Simulation summary

With HSE06 hybrid DFT, we obtain for TlRe6Se8Cl3 (P-1) a calculated bandgap of 2.12 eV.
With HSE06 hybrid DFT, we obtain for CaV3O6 (Immm) a calculated bandgap of 1.44 eV.
Calculations on monoclinic CaTb$_{3}$Mn$_{4}$O$_{12}$ (calcium terbium manganese oxide) (Pm) with r2SCAN meta-GGA (remark: 4f levels left out) yield a calculated bandgap of 0.00 eV.
With r2SCAN+rVV10, we obtain for trigonal CdO$_{6}$TeZr (P312) a calculated bandgap of 2.59 eV.
With HSE06 hybrid DFT, we obtain for monoclinic SrYScTe$_{4}$ (strontium yttrium scandium telluride) (P2/m) a calculated bandgap of 1.05 eV.
With r2SCAN meta-GGA, we obtain for tetragonal Ti-Ir compound TiIr$_{2}$ (I4$_{1}$/amd) a calculated bandgap of 0.00 eV.
With HSE06 hybrid DFT, we obtain for monoclinic Li$_{4}$PdCrO$_{6}$ (lithium palladium chromium oxide) (C2) a calculated bandgap of 2.39 eV.
With r2SCAN meta-GGA, we obtain for Ac2Pt4Ge (P21/m) a calculated bandgap of 0.00 eV.
With r2SCAN+rVV10, we obtain for cubic CsSrH$_{3}$ (cesium strontium hydride) (Pm$\bar{3}$m) a calculated bandgap of 3.17 eV.
With r2SCAN+rVV10, we obtain for rhombohedral AsGaSZn (R3m) a calculated bandgap of 1.51 eV.
Calculations on Zr3Te2 (I4/mmm) with r2SCAN+D4 yield a calculated bandgap of 0.00 eV.
Calculations on HfSnS3 (Pnma) with HSE06 hybrid DFT yield a calculated bandgap of 1.67 eV.
Calculations on orthorhombic Al$_{4}$CdSSb$_{4}$ (Imm2) with HSE06 hybrid DFT yield a calculated bandgap of 1.74 eV.
With r2SCANh, we obtain for tetragonal Ag$_{16}$Se$_{32}$Si$_{7}$Zn$_{8}$Zr (I$\bar{4}$) a calculated bandgap of 2.03 eV.
With HSEsol, we obtain for tetragonal AgBO$_{4}$Zn$_{2}$ (I$\bar{4}$2m) a calculated bandgap of 2.07 eV.
With HSE06 hybrid DFT, we obtain for monoclinic Pr$_{2}$Mo$_{3}$O$_{12}$ (praseodymium molybdenum oxide) (C2/c) (remark: 4f levels left out) a calculated bandgap of 5.01 eV.
Calculations on monoclinic CdCu$_{2}$Se$_{3}$SnTe (Cm) with HSE06 hybrid DFT yield a calculated bandgap of 0.56 eV.
Calculations on rhombohedral SrHgHf$_{7}$O$_{16}$ (strontium mercury hafnium oxide) (R3) with PBE0 yield a calculated bandgap of 4.43 eV.
Calculations on tetragonal Ba$_{3}$O$_{5}$Si (I4/mcm) with HSE06 hybrid DFT yield a calculated bandgap of 5.04 eV.
Calculations on NaGaGeS4 (I-4) with HSE06 hybrid DFT yield a calculated bandgap of 3.94 eV.
Calculations on tetragonal Co-Al compound Co$_{2}$Al$_{3}$ (I4/mmm) with r2SCAN+rVV10 yield a calculated bandgap of 0.00 eV.
With DD-r2SCANH with spin-orbit coupling, we obtain for monoclinic O$_{12}$P$_{2}$STaY (Cc) a calculated bandgap of 6.84 eV.
With HSE06 hybrid DFT, we obtain for monoclinic KLaMo$_{2}$O$_{8}$ (potassium lanthanum molybdenum oxide) (C2/c) a calculated bandgap of 4.88 eV.
With HSE06 hybrid DFT, we obtain for CdIn2F4 (I4/mmm) a calculated bandgap of 3.22 eV.